| crystal | symmetry | method | calculated energy band gap [eV] |
|---|---|---|---|
| Cd4TeS2Se | Cm | PBEsol+D3(BJ) | 0.6 |